DFT results

orthorhombic Ni1 Si1 (space group No. 62), C–C complex, with each C sitting off-centre in its own Ni vacancy,, MnP prototype, supercell of 96 sites, d = 3.61 Å, d_site = 2.69 Å, no host neighbours in common, both C next to 4 Si and 1 Ni each | RPBE on rescaled r2SCAN geometries (remark: not checked against measurements; may include binding to the vacancy beside C; the interaction reaches far, so further shells and periodic images may matter) | E_bind (> 0 attractive, < 0 repulsive): -0.022 eV
hexagonal Ru (space group No. 194), substitutional-interstitial Cu-N pair (Cu on the Ru site), cell with 96 lattice sites, defect–defect distance 3.32 Å, 3 bridging host atoms, N 6-fold coordinated to Ru | r2SCAN (remark: not checked against measurements) | E_bind (> 0 attractive, < 0 repulsive): 0.202 eV
one C atom on free-standing graphene with a single C vacancy whose 3 rim atoms are replaced by N | RPBE-D3(0) on r2SCAN+rVV10 geometries (remark: barely checked against measurements) | E_ads at the preferred site (vs. isolated atom, > 0 if bound): 7.13 eV | energy of the most stable site referenced to the pristine-sheet adatom: -6.00 eV
Mo (space group Im-3m), F-H pair (F off-centre on a vacant Mo site and interstitial H), 108-site supercell, 2.66 Å apart, sharing 2 host neighbours, F beside 5 Mo, H beside 4 Mo | PBEsol on rescaled r2SCAN geometries (remark: not checked against measurements; may include binding to the vacancy beside F; the interaction reaches far, so further shells and periodic images may matter) | E_bind (> 0 attractive, < 0 repulsive): 0.084 eV